B2GP-PLYP-D3(BJ)//ωB97X-D3(BJ) predicts that electron-impact ion-pair formation from gas-phase GeF3Br giving GeF3⁺ and Br⁻ (remark: not checked against measurements) has a 0 K thermochemical threshold energy of 10.24 eV.

ωB97M-V//ωB97X-D3(BJ) predicts that dissociative electron attachment to gas-phase Rh(NH2)2 forming NH2⁻ and Rh(NH2) (remark: not checked against measurements) has a 0 K thermochemical threshold energy of 2.09 eV.